Calculated properties

rhombohedral rubidium oxide (space group R-3m), (11-20) facet, 6.3 Å thin film
functional: PET-OMat-S (machine-learned potential)
remark: doubtful: the cells may differ in a second way, such as a distortion that only some of them made, so their differences needn't come from the stated change
surface energy: 0.17 J/m^2

MgPb2Se3 (space group P-3m1), (10-10) surface, 7.2 Å film
functional: HSE06
surface energy: 0.37 J/m^2